| Crystal | Space group | System | Method | Remark | Result |
|---|---|---|---|---|---|
| orthorhombic Cd3Se2Te | Pmm2 | - | HSE06 hybrid DFT | - | computed direct gap Eg,dir 1.350 eV |
| monoclinic IrSnTe | P21/c | -4.5% (001) biaxial strain | r2SCAN+SOC | doubtful: the gap is so narrow that the bands may be crossed or inverted | computed direct gap Eg,dir 0.740 eV |
| cubic Be4Te3O | P-43m | - | rMGGAC | - | computed direct gap Eg,dir 0.383 eV |
| Zn3Cd2In2S8 | F222 | -1.2% biaxial strain in the (001) plane | HSEsol | - | computed direct gap Eg,dir 2.318 eV; energy difference ΔE with respect to the unstrained lattice 1.471 meV/atom; ⟨σ∥⟩ (tension positive) -0.885 GPa |